Calculated properties

Mg$_2$Al$_3$GaO$_8$ (space group Cm); r2SCAN; static dielectric constant 16
SiN2 (space group Pa-3), +0.5% uniaxial strain along [110]; r2SCAN+D3(BJ); static dielectric constant 11